The (101) facet of CaNi2Cu4 (space group I4/mmm) (thickness t = 7.6 Å) was studied in DFT-HSE06 (remark: doubtful: it includes the strain energy of another functional's geometry), where its surface energy equals 1.46 J/m².
Ti-site vanadium in ZrTiFe2 (space group P4/mmm) (substitution level 1/8) was studied in r2SCAN+SOC (remark: doubtful: it includes the strain energy of another functional's geometry), where its substitution energy equals 0.95 eV.
Within DFT-r2SCAN, the (11-20) facet of ZrCo2P2 (space group P-3m1) (thickness t = 5.4 Å) is found to have a work function of 4.32 eV.
Within PBEsol+D3(BJ)-ATM, Ag_In in Ir3InAl2 (space group P4/mmm) (substitution level 1/4) is found to have a density of states within about 0.4 eV of the Fermi level of 0.267 states/eV per atom.
The (010) facet of TlCdSb (space group Pnma) (thickness t = 9.9 Å) was studied in DFT-r2SCAN, where its surface energy equals 0.34 J/m².
Within PBEsol+SOC, Ag_Ca in CaLa2RuO6 (space group P21/c) (substitution level 1/4) (remark: doubtful: the moment doesn't fit the electron count, so bands are partly filled on this k-mesh) is found to have a net spin moment of the cell of 8.881 μB, a largest spin moment on one atom of 1.602 μB and a largest orbital moment on one atom, in size of 0.076 μB.
Ge_Al (site 1 of 2) in alpha′-aluminum hydride (substitution level 1/18) was studied in DFT-r2SCAN, where its lattice constant a equals 6.489 Å, its lattice constant b equals 11.17 Å, its lattice constant c equals 6.603 Å, its mean distance from the doped site to its 6 nearest neighbours equals 1.725 Å and its change in volume per atom equals 2.252 %.
Ba2Sr2P2O (space group I4/mmm) was studied in SevenNet-l3i5 (machine-learned potential), where its volume equals 28.8 Å³ per atom.
Within DFT-r2SCAN, Ba3Zn2Ge4 (space group C2/m) is found to have a formation energy of -0.62 eV per atom.
TaNbWMo (space group P4mm) was studied in DFT-PBEsol, where its elastic constant C13 equals 167.7 GPa, its elastic constant C33 equals 404.2 GPa, its elastic constant C44 equals 67.30 GPa, its Poisson's ratio (Hill average) equals 0.343, its longitudinal speed of sound in a polycrystal equals 5.097 km/s and its transverse speed of sound in a polycrystal equals 2.490 km/s.
Al4Zr4TeSe3 (space group I4mm) was studied in SCAN+rVV10 (remark: doubtful: it includes the strain energy of another functional's geometry), where its energy of mixing from AlZrTe and AlZrSe in the P4/nmm structure equals 11.90 meV/atom.
Within MEAM (force field), Fe3Co3Ni (space group R3m) is found to have an elastic constant C44 of 57.50 GPa, a Poisson's ratio (Hill average) of 0.339, a longitudinal speed of sound in a polycrystal of 5.797 km/s, a transverse speed of sound in a polycrystal of 2.864 km/s and an elastic Debye temperature of 425.6 K.
LaRhSn5 (space group P4/mmm) was studied in DFT-r2SCAN (remark: doubtful: the cell's symmetry or starting geometry may have kept it from a lower structure), where its density of states within about 0.4 eV of the Fermi level equals 0.464 states/eV per atom.
V_N× in Ca2La4As3N2 (space group I4/mmm) (33 atoms per supercell, pure elements as reference) was studied in DFT-PBEsol, where its formation energy equals 2.85 eV.
A (10-10) film of Ti2Sn (about 8 Å thick, with Pb for the outermost Sn) was studied in LDA (VWN), where its density of states within about 0.2 eV of the Fermi level equals 1.214 states/eV per atom.
Zn_i× in Zn6SSe2Te3 (space group Cm) (supercell of 24 atoms) was studied in r2SCANh, where its calculated widest gap near the Fermi level equals 1.032 eV and its calculated gap between filled and empty levels equals 1.032 eV.